DFT results

r²SCAN+rVV10 run on LiZnGaAs2 (P-4m2), (201) face finished: surface energy = 0.8 J/m2
DFT (r2SCAN) run on SmMgCu (P-62m), (20-21) face finished: surface energy = 1.1 J/m2